Computed values

1. Ru (Fm-3m), intrinsic stacking fault on (111), under 2% tensile biaxial strain in the plane: DFT (r2SCAN) (remark: rough) expansion normal to the fault plane -0.10 angstrom
2. Re (P63/mmc, No. 194), I2 stacking fault on (0001), under 3% compressive strain along the plane's normal, counting the work against that constant stress: DFT (r2SCAN) (remark: rough) expansion normal to the fault plane 0.01 angstrom
3. InAs (F-43m, No. 216), (110) antiphase boundary, after sliding sideways from the ideal structure, under 2% tensile biaxial strain in the plane: DFT (r2SCAN) expansion normal to the fault plane 0.044 angstrom
4. BeO (P63mc, No. 186), (0001) intrinsic stacking fault with ...ABABCBCB... stacking, under 3% compressive strain along the plane's normal, counting the work against that constant stress: DFT (r2SCAN) expansion normal to the fault plane 0.008 angstrom, electron potential-energy step across the fault, towards the cation face -0.183 eV
5. CdSe (P63mc, No. 186), (10-10) IDB*, after sliding sideways from the ideal structure: DFT (r2SCAN) expansion normal to the fault plane 0.106 angstrom
6. ZnSe (F-43m, No. 216), coherent twin interface on the (111) plane, a rotation twin, with 10×10²⁰ free electrons per cm³: DFT (r2SCAN) expansion normal to the fault plane 0.008 angstrom
7. AlN (P63mc), I2 stacking fault on (0001), with 10×10²⁰ free holes per cm³: DFT (r2SCAN) expansion normal to the fault plane 0.075 angstrom
8. half-slipped configuration for 1/6[11-2] slip on (111) in a random fcc Cu0.75Pt0.25 alloy, without segregation: DFT (r2SCAN) (remark: rough) expansion normal to the fault plane 0.05 angstrom